Calculated properties

Within r²SCAN+rVV10, tetragonal Cl1 La1 Te1 (P4/nmm, No. 129) (at 600 K) is found to have a frequency below which heat is carried in 100 nm grains (50%) of 71 cm-1 and a frequency below which heat is carried in 100 nm grains (90%) of 183 cm-1.
CuSbS3 (R-3) (at 600 K) was studied in r²SCAN+rVV10, where its median free path (heat carriers) equals 59 nm, its median speed (heat carriers) equals 3.1 km/s and its median lifetime (heat carriers) equals 17 ps.
Within r²SCAN, CsLaP4O12 (P21) is found to have a strongest Raman line of 1178 cm-1, a strongest Raman line percent of area of 18, a strongest Raman line efficiency of 34 ×10⁻⁹ per cm per sr, a total Raman efficiency of 190 ×10⁻⁹ per cm per sr and a mean electronic permittivity of 2.43.
Within r²SCAN, tetragonal Ag1 Ga1 Ge1 O4 (I$\bar{4}$, No. 82) (remark: signs depend on the cell's orientation) is found to have an electrons' part of the Pockels coefficient (r13) of -0.33 pm/V, an electrons' part of the Pockels coefficient (r41) of -0.58 pm/V, an electrons' part of the Pockels coefficient (r63) of -0.57 pm/V and an electrons' part of the Pockels coefficient (r51) of -0.34 pm/V.
Within r²SCAN+SOC, triclinic Au1 N2 Te1 (P$\bar{1}$, No. 2) (remark: The undoped crystal's own electrons and holes change the coefficient by 10 μV/K or more up to 10¹⁸ per cm³ at 600 K and up to 10¹⁹ at 900 K, and the second set's often at heavier doping and lower temperature too. Those values hang on the gap, and on giving electrons and holes the same relaxation time. r2SCAN usually makes a gap too narrow. HSE06 gives these bands a gap of 1.13 eV) is found to have a undoped conductivity over relaxation time (best conducting, 600 K) of 0.011 ×10¹⁸ per Ω m s, a undoped conductivity over relaxation time (best conducting, 900 K) of 0.25 ×10¹⁸ per Ω m s, a undoped conductivity over relaxation time (second, 600 K) of 0.0042 ×10¹⁸ per Ω m s, a undoped conductivity over relaxation time (second, 900 K) of 0.089 ×10¹⁸ per Ω m s, a undoped conductivity over relaxation time (third, 600 K) of 7.2e-05 ×10¹⁸ per Ω m s and a undoped conductivity over relaxation time (third, 900 K) of 0.0012 ×10¹⁸ per Ω m s.
Within r²SCAN+SOC, holes in SrLa4ON4 (I4/m) (remark: The undoped crystal's own electrons and holes change the coefficient by 10 μV/K or more up to 10¹⁸ per cm³ at 600 K and up to 10¹⁹ at 900 K, and the second set's often at heavier doping and lower temperature too. Those values, of which some even have their sign reversed, hang on the gap, and on giving electrons and holes the same relaxation time. r2SCAN usually makes a gap too narrow. HSE06 gives these bands a gap of 1.31 eV) is found to have a Seebeck coefficient at 900 K (doping 1e+18 per cm³) of -134 μV/K, a Seebeck coefficient at 900 K (doping 1e+19 per cm³) of 392 μV/K, a Seebeck coefficient at 900 K (doping 1e+20 per cm³) of 380 μV/K and a Seebeck coefficient at 900 K (doping 1e+21 per cm³) of 194 μV/K.
Within r²SCAN, orthorhombic NaYSiO$_{4}$ (sodium yttrium orthosilicate) (Pnma, No. 62) (remark: without LO-TO splitting) is found to have a top optical phonon of 1035 cm-1.
tetragonal scheelite bismuth vanadate (I4$_{1}$/a, No. 88) was studied in r²SCAN, where its electronic permittivity equals 6.46, its ionic permittivity equals 68.2, its refractive index equals 2.54, its birefringence equals 0.201, its reflectance below the gap equals 0.190 and its electronic polarisability equals 11.7 Å³ per formula unit. As measured, BiVO4 (phase not stated) has a refractive index of 2.45 (at 670 nm, mean index).
trigonal SrV$_{2}$O$_{6}$ (strontium metavanadate) (P$\bar{3}$1m, No. 162) was studied in r²SCAN+SOC, where its undoped Seebeck coefficient with scattering by density of states (900 K) equals -467 μV/K.
Within HSE06+SOC, electrons in the conduction band of orthorhombic O4 Se1 Si1 Y2 (Pbcm, No. 57) is found to have a Seebeck coefficient at 600 K (doping 1e+18 per cm³) of -698 μV/K, a Seebeck coefficient at 600 K (doping 1e+19 per cm³) of -500 μV/K, a Seebeck coefficient at 600 K (doping 1e+20 per cm³) of -305 μV/K and a Seebeck coefficient at 600 K (doping 1e+21 per cm³) of -132 μV/K.
Within r²SCAN+SOC, electrons in the conduction band of rhombohedral Ba2 Cl1 Cu1 O2 (R$\bar{3}$m, No. 166) is found to have a highest power factor over relaxation time (300 K) of 16 ×10¹⁰ W/(m K² s), a highest power factor over relaxation time (600 K) of 33 ×10¹⁰ W/(m K² s) and a highest power factor over relaxation time (900 K) of 42 ×10¹⁰ W/(m K² s).
Au7P10I (P-31m) (at 300 K) was studied in r²SCAN, where its frequency below which heat is carried in 100 nm grains (50%) equals 89 cm-1 and its frequency below which heat is carried in 100 nm grains (90%) equals 247 cm-1.
Within r²SCAN, monoclinic O6 Sc1 Sr2 Ta1 (C2/m, No. 12) is found to have a strongest infrared line of 235 cm-1, a strongest infrared line's intensity of 2401 km/mol, a total infrared intensity of 12633 km/mol and a highest polar longitudinal frequency of 749 cm-1.
Within r²SCAN, B20 PtAl (P213) is found to have a states at Fermi level with spin-orbit coupling of 0.17 per eV per atom and a cohesive energy with spin-orbit coupling of 5.45 eV/atom.
tetragonal Al1 Ga1 Sb2 (P$\bar{4}$m2, No. 115) (at 600 K) was studied in r²SCAN+rVV10, where its lattice thermal conductivity equals 17 W/(m K), its isotopically pure lattice thermal conductivity equals 17 W/(m K), its lattice thermal conductivity in 100 nm grains equals 5.8 W/(m K), its lattice thermal diffusivity equals 12 mm²/s, its isochoric heat capacity equals 1.41 MJ/(m³ K) and its heat capacity weighted anharmonic linewidth percent of frequency equals 1.2.
P-type conduction in monoclinic As1 Se2 (C2/m, No. 12) was studied in HSE06+SOC, where its highest power factor over relaxation time (300 K) equals 24 ×10¹⁰ W/(m K² s), its highest power factor over relaxation time (600 K) equals 59 ×10¹⁰ W/(m K² s) and its highest power factor over relaxation time (900 K) equals 90 ×10¹⁰ W/(m K² s).
Electrons in the conduction band of antiperovskite Sr$_{3}$PbO (Pm$\bar{3}$m, No. 221) was studied in r²SCAN+SOC (remark: The undoped crystal's own electrons and holes change the coefficient by 10 μV/K or more up to 10¹⁹ per cm³ at 300 K, up to 10²⁰ at 600 K and up to 10²⁰ at 900 K, and the second set's often at heavier doping and lower temperature too. Those values, of which some even have their sign reversed, hang on the gap, and on giving electrons and holes the same relaxation time. r2SCAN usually makes a gap too narrow. HSE06 gives these bands a gap of 0.02 eV), where its Seebeck coefficient at 900 K (doping 1e+18 per cm³) equals 29 μV/K, its Seebeck coefficient at 900 K (doping 1e+19 per cm³) equals 6 μV/K, its Seebeck coefficient at 900 K (doping 1e+20 per cm³) equals -115 μV/K and its Seebeck coefficient at 900 K (doping 1e+21 per cm³) equals -72 μV/K.
Within r²SCAN, InGaO3 (R-3) is found to have an electronic permittivity of 4.28, an ionic permittivity of 9.14, a refractive index of 2.07, a birefringence of 0.026, a reflectance below the gap of 0.121 and an electronic polarisability of 6.94 Å³ per formula unit.
Electrons in the conduction band of orthorhombic Ag2 Ge1 S4 Sr1 (I222, No. 23) was studied in HSE06+SOC, where its Seebeck coefficient at 300 K (doping 1e+18 per cm³) equals -326 μV/K, its Seebeck coefficient at 300 K (doping 1e+19 per cm³) equals -146 μV/K and its Seebeck coefficient at 300 K (doping 1e+20 per cm³) equals -52 μV/K.
Within HSE06+SOC, p-type conduction in monoclinic As1 Ge1 P1 (P2$_{1}$, No. 4) is found to have a highest power factor over relaxation time (300 K) of 19 ×10¹⁰ W/(m K² s), a highest power factor over relaxation time (600 K) of 50 ×10¹⁰ W/(m K² s) and a highest power factor over relaxation time (900 K) of 83 ×10¹⁰ W/(m K² s).
triclinic F7 Sb1 Sr1 (P$\bar{1}$, No. 2) (at 300 K) was studied in r²SCAN, where its frequency below which heat is carried (50%) equals 35 cm-1 and its frequency below which heat is carried (90%) equals 180 cm-1.
Within r²SCAN+U, monoclinic lanthanum cobalt manganite (at 300 K) is found to have a cubic forces at classical thermal displacements percent of harmonic of 14, a four phonon percent of heat carrying phonons scattering of 5 and a tunnelling percent of conductivity of 10.
Within r²SCAN+U, orthorhombic Ba1 Cr1 F5 (P2$_{1}$2$_{1}$2$_{1}$, No. 19) (at 300 K) is found to have a lattice thermal conductivity of 1.3 W/(m K), an isotopically pure lattice thermal conductivity of 1.3 W/(m K), a lattice thermal conductivity in 100 nm grains of 1.2 W/(m K), a lattice thermal diffusivity of 0.52 mm²/s, an isochoric heat capacity of 2.50 MJ/(m³ K) and a heat capacity weighted anharmonic linewidth percent of frequency of 3.4.
P-type conduction in 2H-tungsten disulfide was studied in PBEsol on HSE06 bands, where its drift mobility at 300 K (a) equals 820 cm²/(V s) and its drift mobility at 300 K (c) equals 430 cm²/(V s).